First-principles data

With BLYP, we obtain for a (0001) slab of WRh3 (space group P6_3/mmc) (t_film = 6.5 Å) (remark: doubtful: it includes the strain energy of another functional's geometry) a surface energy of 1.70 J/m². Calculations on the (001) surface of HfTiSi4 (space group P2/c) (9.0 Å film) with DFT (PBEsol) yield a surface energy of 2.00 J/m². Calculations on the (100) surface of Ga4AlP5 (space group I-4m2) (3.9 Å film) with r2SCAN meta-GGA (remark: doubtful: it includes the strain energy of another functional's geometry) yield a surface energy of 0.74 J/m². Calculations on a (11-20) slab of anti-CdI2-type Ti2O (t_film = 4.4 Å) with SevenNet-0 (machine-learned potential) yield a surface energy of 1.56 J/m². With DFT (PBE), we obtain for the (11-20) surface of FeNi (space group P-6m2) (6.3 Å film) a surface energy of 2.18 J/m². Calculations on a (111) slab of antifluorite K2Se (t_film = 4.3 Å) with PBE+D3 (remark: doubtful: it includes the strain energy of another functional's geometry) yield a surface energy of 0.23 J/m². Calculations on a (11-20) slab of Al2AsBi (space group R3m) (t_film = 8.5 Å) with PET-MAD-S 1.6 (machine-learned potential) yield a surface energy of 0.51 J/m². With PET-OMat-S (machine-learned potential), we obtain for a (100) slab of CrCo2 (space group I4/mmm) (t_film = 9.8 Å) a surface energy of 2.80 J/m². Calculations on the (11-20) surface of Si3C (space group P3m1) (3.4 Å film) with DFT (PBEsol) (remark: doubtful: it includes the strain energy of another functional's geometry) yield a surface energy of 0.70 J/m². Calculations on a (110) slab of FeNiP4 (space group P2/m) (t_film = 5.0 Å) with r2SCAN meta-GGA (remark: doubtful: it includes the strain energy of another functional's geometry) yield a surface energy of 0.90 J/m². With DFT (PBEsol), we obtain for a (100) slab of tetragonal SrHfO3 (space group I4/mcm) (t_film = 11.4 Å) a surface energy of 1.31 J/m². Calculations on a (10-10) slab of Sc2GaN3 (space group P-3m1) (t_film = 5.5 Å) with PW91 (remark: doubtful: it includes the strain energy of another functional's geometry) yield a surface energy of 1.99 J/m².